compound & symmetry & system & functional & remark & result \\
\hline
rhombohedral BaTiO3 & R3m & Pd on Ti's site & DD-RSH-CAM & this charge state isn't settled & nearest-neighbor Pd-O distance (charge state +2) 1.95 angstrom; Pd displacement from the ideal lattice site, charge state +2 0.17 angstrom; nearest-neighbor Pd-O distance (charge state 0) 1.97 angstrom; Pd displacement from the ideal lattice site, charge state 0 0.18 angstrom; nearest-neighbor Pd-O distance (charge state -2) 2.20 angstrom; Pd displacement from the ideal lattice site, charge state -2 0.14 angstrom \\
rhombohedral LaAlO3 & R-3c & Pd on La's site & DD-RSH-CAM & - & nearest-neighbor Pd-O distance (charge state -2) 2.35 angstrom; Pd displacement from the ideal lattice site, charge state -2 0.36 angstrom; nearest-neighbor Pd-O distance (charge state -3) 2.68 angstrom; Pd displacement from the ideal lattice site, charge state -3 0.03 angstrom \\
PZT 50/50 & R3m, #160 & Pd(Ti) defect & DD-RSH-CAM & - & nearest-neighbor Pd-O distance (charge state -4) 2.00 angstrom; Pd displacement from the ideal lattice site, charge state -4 1.17 angstrom \\
magnesium aluminate spinel & - & Pd(Mg) defect & HSE & - & nearest-neighbor Pd-O distance (charge state +2) 1.89 angstrom; Pd displacement from the ideal lattice site, charge state +2 0.12 angstrom; nearest-neighbor Pd-O distance (charge state +1) 1.99 angstrom; Pd displacement from the ideal lattice site, charge state +1 0.00 angstrom; nearest-neighbor Pd-O distance (charge state 0) 2.05 angstrom; Pd displacement from the ideal lattice site, charge state 0 0.07 angstrom \\